We ran r²SCAN+rVV10 on cation-codoped polar orthorhombic ZrO2 containing Ba (3.12% of cation sites) and Mo (3.12% of cation sites) (cell and ions relaxed to zero stress, single Zr30BaMoO64 SQS cell, single-domain state, 1 along the long axis, 3 along P measured from the fluorite phase) (remark: not checked against measurements) and found that its elastic tensor component C44 is 80 GPa, its elastic tensor component C55 is 76 GPa and its elastic tensor component C66 is 111 GPa.
When Ir(CH2CHCH2)(CO)3* → Ir(CH2CCH2)(CO)3* + H* on Ir(211) already carrying 2.2 × 10¹⁴ CH2CHCH2/cm² (1.82 nm² of surface per periodic cell) is calculated with harmonic transition-state theory on optB88-vdW//rev-vdW-DF2 (remark: the same calculation in rev-vdW-DF2 missed its lab check on clean surfaces' barriers; it may split as it lands; may be too fast, as any rise to the separated fragments isn't counted), the log10 of the rate constant of the forward reaction in s⁻¹ at 200 °C is 8.7, the log10 of the rate constant of the forward reaction in s⁻¹ at 300 °C is 9.3 and the log10 of the rate constant of the forward reaction in s⁻¹ at 400 °C is 9.7.
When gaseous Si(CH2Ph)F3 (name: (benzyl)trifluorosilane) is calculated with binary-encounter-Bethe (BEB) theory on G0W0 levels//ωB97X-D3(BJ) (remark: not checked against measurements), the Maxwellian EII rate coefficient at kT_e = 2 eV is 4.8e-16 m³/s, the Maxwellian EII rate coefficient at kT_e = 3 eV is 3.7e-15 m³/s, the Maxwellian EII rate coefficient at kT_e = 5 eV is 2.4e-14 m³/s and the Maxwellian EII rate coefficient at kT_e = 10 eV is 1.3e-13 m³/s.
We ran ωB97M-V/SMD//B3LYP-D4 on the aqueous cleavage of the W-O bond of WO2(OH)-OWO2OH (a cluster model of WO3) by acid hydrolysis with H3O⁺ (4 further explicit waters, etchant at 1 mol/L, hydrolysis) (remark: this method missed its lab check; the vibrations don't confirm a saddle; includes the metal's uptake of water; the metal may hold too few waters; forms with a further bridge, which can be much lower, were left out) and found that its G(TS) − ΣG(isolated reactants) for W–O bond cleavage at 25 °C is 7.9 kJ/mol.
We ran r²SCAN on HSE06 geometries on Be on B's site next to N on B's site in h-BN (space group P63/mmc) (at the measured lattice, charge 0, spin 1/2, about Cs symmetry, nucleus: N with 3 N at 1.34 to 1.40 Å, part of the defect and with the most spin) and found that its ¹⁴N nuclear quadrupole coupling constant is -5.97 MHz and its ∫(ρ↑ − ρ↓) dV over the atom's Voronoi cell is 0.437 electrons.
We ran PBEsol + Kubo-Greenwood on zinc atoms randomly occupying rhodium lattice sites in metallic rhodium (space group #225) (c = 2.9/100 per lattice site, no phonons, direction-averaged) and found that its residual electrical resistivity is 9.2 uOhm cm and its residual electrical resistivity normalized by defect concentration is 3.2 μΩ cm per % of sites.
When S diffusing interstitially in tantalum metal (space group #136) (S adjacent to 7 Ta at the highest saddle of the three-dimensional diffusion path, with host Ta shifted out of lattice positions) is calculated with DFT-r2SCAN, the vibrational quantum of S for the lower of two modes orthogonal to the reaction coordinate (rigid host) is 43 meV and the higher S vibrational frequency ħω normal to the jump path in a rigid host lattice is 66 meV.
When a C atom (in CH2Zn; bonded to 2 H and Zn) of the adsorbed product of the step O-ZnMe* + H → O-Zn(CH2)* + H2 (earlier: ZnMe2 binds at O-H and loses Me as CH4) on α-cristobalite SiO2(101) with 4.9 single silanols per nm² (coverage 0.61 per nm²) is calculated with r²SCAN ΔSCF on r²SCAN+rVV10 geometries (remark: its lab check passed, but had no case like this; the product may have lower forms; less sure, as electrons probably drifted into a level that the hole pulls down; about the mean of a spin-split line), the C 1s core-level binding energy (CLBE, from the surface's pre-adsorption vacuum level, aligned to one measured peak) is 290.10 eV.
When CHCCHCC* → CHCCCC* + H* on Al/Ru-terminated RuAl(110) is calculated with harmonic transition-state theory on RPBE//rev-vdW-DF2, the log10 of the rate constant of the forward reaction in s⁻¹ at 200 °C is -1.1, the log10 of the rate constant of the forward reaction in s⁻¹ at 300 °C is 1.5, the log10 of the rate constant of the forward reaction in s⁻¹ at 400 °C is 3.3 and the log10 kb (s⁻¹ per site, unit coverages) at 300 °C is 6.3.
We ran PBEsol ΔSCF on r²SCAN+rVV10 geometries on an O atom (bonded to 2 H, and to Hf of the surface; donating an H bond to O) of intact adsorbed H2O on (-111)-oriented monoclinic HfO2 with a hydroxylated surface holding 2.3 terminal OH, 2.3 bridged OH and 2.3 H2O per square nanometre (surface coverage 0.76 nm⁻²) (remark: its lab check passed, but had no case like this) and found that its O 1s core-level binding energy (CLBE, from the surface's pre-adsorption vacuum level, aligned to one measured peak) is 538.03 eV and its O 1s core-level shift with respect to the substrate line is 3.14 eV.
We ran HISS + one-dimensional multiphonon theory with HSE06 coupling on a nearest-neighbor N_i–Sc_Ga pair in wurtzite gallium(III) nitride (M_tot = 1 μ_B at q = 0, M_tot = 0 μ_B at q = -1) (remark: such values missed their lab check badly, and real capture can be far faster) and found that its direct MPE electron capture cross section at room temperature (initial charge 0) is 8.8e-16 cm².
When As on Mg's site in MgZn7Se8 (space group F-43m) (an ordered alloy) is calculated with DD-RSH-CAM, the As–Se nearest-neighbour bond length for charge 0 is 2.56 angstrom, the distance of the As atom from the lattice site, charge 0 is 0.79 angstrom, the As–Zn nearest-neighbour bond length for charge -1 is 2.54 angstrom and the distance of the As atom from the lattice site, charge -1 is 0.85 angstrom.
We ran harmonic transition-state theory on r²SCAN+rVV10//rev-vdW-DF2 on the dissociation of adsorbed HCHO to adsorbed HCO and H on Ru(0001) with 2.5 preadsorbed acetylacetonate ligands per nm² (1.59 nm² cell, acac: acetylacetonate) (remark: the same calculation in rev-vdW-DF2 missed its lab check on clean surfaces' barriers) and found that its log10 of the rate constant of the forward reaction in s⁻¹ at 200 °C is 9.5, its log10 of the rate constant of the forward reaction in s⁻¹ at 300 °C is 10.2 and its log10 of the rate constant of the forward reaction in s⁻¹ at 400 °C is 10.7.
When the gas-phase dissociation SiMe3(hfac) → SiMe2(hfac) + CH3 (hfac: hexafluoroacetylacetonato) is calculated with r²SCAN-D4//ωB97X-D3(BJ) (remark: not checked against measurements), the energy required to break the bond at T = 0 K is 1.19 eV.
We ran vdW-DF2 on NbCl5 adsorbed on bare CoSi2(111), ending in a Si-Co-Si trilayer (coverage 0.91 per nm², intact) (remark: partly dissociated, with a bond stretched by over 18%; at best metastable, as a reacted form is lower in r2SCAN+rVV10) and found that its closest bonding distance of adsorbate Nb to surface Co is 2.85 angstrom.
When the gas-phase dissociative electron attachment e⁻ + MnCp(CO)(OH2) → MnCp(CO)⁻ + H2O is calculated with r²SCAN-D4//ωB97X-D3(BJ) (remark: not checked against measurements; a ground state's spin is unsure), the thermochemical onset at 0 K is -0.64 eV.
When the initial complex formed between TiF4 and CH3CH2OH in the gas phase before protolytic cleavage to Ti(CH3CH2O)F3 and HF (spin multiplicity 1) is calculated with PW6B95-D3(BJ)//ωB97X-D3(BJ) (remark: not checked against measurements), the enthalpy relative to the separated reactants at 298 K is -58.7 kJ/mol.
We ran rev-vdW-DF2 on SiH3CH3* dissociating to CH3* + SiH3* on Co/Si-terminated CoSi(100) carrying 0.6 preadsorbed iPr-dad per square nanometre (1.56 nm² cell, iPr-dad: 1,4-diisopropyl-1,4-diazabutadiene) (remark: not checked against measurements; an adsorbed state may be short-lived; it may split as it lands) and found that its reaction energy at infinite separation of the adsorbed species is -0.23 eV.
When the point defect Rh_In in ordered In0.25Al0.75As (space group #215) (alloy with an ordered atomic arrangement) is calculated with r²SCAN with HSE06 band edges (remark: a charge may not be stable), the upper limit of the stable charge-state range is 2 e and the lowest value of q among the stable charge states is -2 e.
We ran HSE06 on r²SCAN+rVV10 geometries on a free-standing (101) slab of polar orthorhombic (Pca21) Hf0.5Zr0.5O2 with 4 cation layers (P along c, Hf and Zr ordered on alternate planes, 1×2 in-plane supercell, transfer of 1 O²⁻ per 74 Å² from the negative side to the positive side) (remark: not checked against measurements; it may have no barrier to the lower form; only metastable; the k-mesh can miss a band edge) and found that its E_vac − E_CBM at the negative polar face is 2.43 eV.
We ran DFT-r2SCAN on He diffusing interstitially in nickel monoaluminide (space group #221) (at the highest-energy saddle point for 3D diffusion, He coordinated by 2 Ni and 3 Al) and found that its minimum He-Ni distance is 1.70 angstrom, its minimum He-Al distance is 1.90 angstrom, its d(He–nearest ideal Ni site) is 1.30 angstrom and its He hop length is 1.20 angstrom.
We ran HSE06 on r²SCAN geometries on an O atom (bonded to 3 Ga; 3.38 Å from the defect) at an O vacancy holding one H (charge -1; as H on metal; the missing O was bonded to 3 Ga; nearest metals Ga at 1.6 Å, Ga at 1.9 Å, Ga at 2.1 Å, Ga at 3.2 Å and Ga at 3.4 Å) in non-crystalline Ga2O3 (remark: such values missed their lab check; a learned potential made the glass; metals trap two of the electrons) and found that its ¹⁷O NMR quadrupolar coupling parameter C_Q is 5.92 MHz.
When an O atom (bonded to 2 Si at 1.59 to 1.63 Å with an angle of 143°; 3.9 Å from the defect's centre; 0.2 Å into the Si from the interface) at C on Si's site with added H (charge -1; 3.8 Å into the Si from the interface) in a stack of SiO2/Si(001) interface is calculated with r²SCAN ΔSCF on HSE06 geometries (remark: atoms' shifts narrowly missed their lab check; one small model of the interface; includes this model's interface dipole), the O 1s core-level shift with respect to the mean binding energy in the interior of a-SiO2 without the defect is -1.65 eV.
When Zr(NMe2)4 adsorbed on bare Pt(111) (coverage 0.94 per nm², intact) is calculated with vdW-DF2, the closest bonding distance of adsorbate Zr to surface Pt is 2.93 angstrom.